Formula & Case & Functional & Remark & Quadrupole coupling C_Q of ¹¹⁵In [MHz] \\
\hline
amorphous InGaZnO4 of low density (5.24 g/cm³) & In atom (bonded to 5 O; 3.39 Å from the defect) at interstitial H (charge -1; as H on metal; nearest metals In at 1.8 Å, In at 2.9 Å, Zn at 3.3 Å, In at 3.4 Å and Zn at 3.5 Å) & HSE06 on r2SCAN geometries & such values missed their lab check, which had only other elements; a learned potential made the glass; usually not the lowest form at this charge & -178 \\